Calculated properties

Formula	System	Theory	Remark	Result
layered hexagonal (held flat) GaN with Y on 25% of the cation sites	stress-free, one quasi-random Ga36Y12N48 cell	r2SCAN+rVV10	-	mean atomic charge of Ga from Bader analysis 1.64 e; mean atomic charge of Y from Bader analysis 1.99 e; mean atomic charge of N from Bader analysis -1.73 e
polar orthorhombic (Pca21) ZrO2 with Ga on 6.25% of the cation sites and compensating vacancies on 1.56% of the O sites	(111) film at -1% biaxial strain, one quasi-random Zr30Ga2O63 cell	r2SCAN+rVV10	the polar phase is strongly distorted	mean atomic charge of Ga from Bader analysis 2.00 e; mean atomic charge of Zr from Bader analysis 2.69 e; mean atomic charge of O from Bader analysis -1.34 e
polar orthorhombic (Pca21) HfO2 with Ga on 18.8% of the cation sites and compensating vacancies on 4.69% of the O sites	stress-free, one quasi-random Hf26Ga6O61 cell	r2SCAN+rVV10	-	mean atomic charge of Ga from Bader analysis 1.99 e; mean atomic charge of Hf from Bader analysis 2.72 e; mean atomic charge of O from Bader analysis -1.36 e
zinc blende GaN co-doped with 8.33% Sr and 8.33% Sn on the cation sites	cell and ions relaxed to zero stress, single Ga<sub>40</sub>Sr<sub>4</sub>Sn<sub>4</sub>N<sub>48</sub> SQS cell	r2SCAN+rVV10	-	mean atomic charge of Ga from Bader analysis 1.63 e; mean atomic charge of Sn from Bader analysis 1.99 e; mean atomic charge of Sr from Bader analysis 1.44 e; mean atomic charge of N from Bader analysis -1.65 e
wurtzite GaN with Ca on 16.7% of the cation sites and Si on 16.7% of the cation sites	(0001) film at +2% biaxial strain, one quasi-random Ga32Ca8Si8N48 cell	r2SCAN+rVV10	-	mean atomic charge of Ga from Bader analysis 1.64 e; mean atomic charge of Ca from Bader analysis 1.46 e; mean atomic charge of Si from Bader analysis 3.11 e; mean atomic charge of N from Bader analysis -1.85 e
wz-GaN with a cation-site Dy concentration of 16.7%	cell and ions relaxed to zero stress, single Ga<sub>40</sub>Dy<sub>8</sub>N<sub>48</sub> SQS cell	r2SCAN+rVV10	-	mean atomic charge of Ga from Bader analysis 1.64 e; mean atomic charge of Dy from Bader analysis 1.91 e; mean atomic charge of N from Bader analysis -1.68 e
tetragonal (P42/nmc) ZrO2 with Ga on 12.5% of the cation sites and Ta on 12.5% of the cation sites	stress-free, one quasi-random Zr24Ga4Ta4O64 cell	r2SCAN+rVV10	-	mean atomic charge of Ga from Bader analysis 2.01 e; mean atomic charge of Zr from Bader analysis 2.69 e; mean atomic charge of Ta from Bader analysis 3.03 e; mean atomic charge of O from Bader analysis -1.32 e
wz-Ga<sub>0.75</sub>Sc<sub>0.25</sub>N with a cation-site Gd concentration of 16.7%	cell and ions relaxed to zero stress, single Ga<sub>28</sub>Sc<sub>12</sub>Gd<sub>8</sub>N<sub>48</sub> SQS cell	r2SCAN+rVV10	-	mean atomic charge of Ga from Bader analysis 1.62 e; mean atomic charge of Gd from Bader analysis 1.89 e; mean atomic charge of Sc from Bader analysis 1.89 e; mean atomic charge of N from Bader analysis -1.73 e
zinc blende GaN co-doped with 25% Mg and 12.5% Nb on the cation sites	cell and ions relaxed to zero stress, single Ga<sub>30</sub>Mg<sub>12</sub>Nb<sub>6</sub>N<sub>48</sub> SQS cell	r2SCAN+rVV10	-	mean atomic charge of Ga from Bader analysis 1.62 e; mean atomic charge of Nb from Bader analysis 2.33 e; mean atomic charge of Mg from Bader analysis 1.69 e; mean atomic charge of N from Bader analysis -1.73 e
wz-GaN with a cation-site Lu concentration of 33.3%	(0001) film, biaxial strain ε = 0%, one quasi-random cation arrangement in a Ga<sub>32</sub>Lu<sub>16</sub>N<sub>48</sub> cell	r2SCAN+rVV10	-	mean atomic charge of Ga from Bader analysis 1.63 e; mean atomic charge of Lu from Bader analysis 1.94 e; mean atomic charge of N from Bader analysis -1.73 e
B4 Ga<sub>0.75</sub>Sc<sub>0.25</sub>N with 2.08% cation deficiency and 2.08% nitrogen deficiency in the form of charge-compensating vacancies	cell and ions relaxed to zero stress, single Ga<sub>35</sub>Sc<sub>12</sub>N<sub>47</sub> SQS cell	r2SCAN+rVV10	-	mean atomic charge of Ga from Bader analysis 1.64 e; mean atomic charge of Sc from Bader analysis 1.89 e; mean atomic charge of N from Bader analysis -1.71 e
Ga-doped tetragonal (P42/nmc) Hf<sub>0.5</sub>Zr<sub>0.5</sub>O<sub>2</sub> with Ga on 12.5% of cation sites and compensating vacancies on 3.12% of O sites	on a (111) polar-phase template at 0% epitaxial strain, in its own energetically favored orientation, one Hf<sub>14</sub>Zr<sub>14</sub>Ga<sub>4</sub>O<sub>62</sub> quasirandom configuration	r2SCAN+rVV10	the tetragonal cell is distorted, and is tetragonal only on average	mean atomic charge of Ga from Bader analysis 1.98 e; mean atomic charge of Hf from Bader analysis 2.73 e; mean atomic charge of Zr from Bader analysis 2.69 e; mean atomic charge of O from Bader analysis -1.35 e
polar orthorhombic (Pca21) Hf0.5Zr0.5O2 with Ga on 6.25% of the cation sites and compensating vacancies on 1.56% of the O sites	clamped to the polar phase's (111) plane at +2% biaxial strain, in its own lowest orientation, one quasi-random Hf15Zr15Ga2O63 cell	r2SCAN+rVV10	-	mean atomic charge of Ga from Bader analysis 2.00 e; mean atomic charge of Hf from Bader analysis 2.73 e; mean atomic charge of Zr from Bader analysis 2.69 e; mean atomic charge of O from Bader analysis -1.35 e
gallium- and fluorine-doped tetragonal Hf<sub>0.5</sub>Zr<sub>0.5</sub>O<sub>2</sub> (space group P42/nmc) with Ga on 6.25% of the cation sites and F on 3.12% of the anion sites	cell and ions relaxed to zero stress, single Hf<sub>15</sub>Zr<sub>15</sub>Ga<sub>2</sub>O<sub>62</sub>F<sub>2</sub> SQS cell	r2SCAN+rVV10	-	mean atomic charge of Ga from Bader analysis 2.01 e; mean atomic charge of Hf from Bader analysis 2.73 e; mean atomic charge of Zr from Bader analysis 2.70 e; mean atomic charge of O from Bader analysis -1.35 e; mean atomic charge of F from Bader analysis -0.81 e
dual cation-doped m-ZrO<sub>2</sub> (P21/c) with Ga on 3.12% and Sc on 3.12% of cation sites and charge-compensating vacancies on 1.56% of O sites	cell and ions relaxed to zero stress, single Zr<sub>30</sub>GaScO<sub>63</sub> SQS cell	r2SCAN+rVV10	-	mean atomic charge of Ga from Bader analysis 1.99 e; mean atomic charge of Zr from Bader analysis 2.68 e; mean atomic charge of Sc from Bader analysis 2.12 e; mean atomic charge of O from Bader analysis -1.34 e
h-BN-like Ga<sub>0.75</sub>Sc<sub>0.25</sub>N with 8.33% Gd substitution on the cation sublattice, layers constrained to be planar	cell and ions relaxed to zero stress, single Ga<sub>32</sub>Sc<sub>12</sub>Gd<sub>4</sub>N<sub>48</sub> SQS cell	r2SCAN+rVV10	-	mean atomic charge of Ga from Bader analysis 1.66 e; mean atomic charge of Gd from Bader analysis 1.88 e; mean atomic charge of Sc from Bader analysis 1.90 e; mean atomic charge of N from Bader analysis -1.74 e